DFT results

| formula | system | method | remark | result |
|---|---|---|---|---|
| a-HfO₂-coated a-InGaZn₄O₇ | O atom (bonded to 1 H at 0.99 Å and 3 Hf at 2.14 to 2.40 Å; bonded to the added H; 2.6 Å into the amorphous HfO2 from the interface) at interstitial H (charge +1; 1.8 Å into the amorphous HfO2 from the interface) in a stack | HSE06 ΔSCF | atoms' shifts narrowly missed their lab check; one small model of the interface | O 1s CLS vs. the same atom with the defect absent 2.14 eV |
| gaseous Ru(N(CH3)2)F4 | - | PBE0-D3(BJ)//ωB97X-D3(BJ) | - | energy of the quartet relative to the doublet 14.0 kJ/mol |